1. chlorinated (-111) surface of monoclinic HfO2 with terminal and bridging Cl coverages of 2.3 and 6.9 nm⁻², respectively, reaction Cl* + SiMe3(NMe2) → NMe2* + SiMe3Cl (SiMe3(NMe2) = (dimethylamino)trimethylsilane), simulation cell cross-section 1.31 nm²: r²SCAN+rVV10 (remark: includes the strain of a crowded layer) N–Hf bond length of the newly formed bond in the product 2.03 angstrom